DFT results

a-Si3N4 with an areal density of 4.3 per nm² for NH2 and 4.3 per nm² for NH, MoCl5 adsorbed on a full inhibitor layer of phenol (bound by phenol → C6H5O* + H*; 1.7 per nm²), less one molecule per cell,, 1.16 nm² supercell; r2SCAN+rVV10 (remark: its electronic state is in doubt; one patch of a glass that a learned potential made; the slab has a lower form); shortest chlorine–hydrogen distance, from the molecule to the surface 2.35 angstrom; shortest molybdenum–nitrogen distance, from the molecule to the surface 2.33 angstrom; height of the precursor's Mo relative to the undisturbed layer's topmost non-H atom -2.4 angstrom; q_Bader of the adsorbed molecule -0.40 e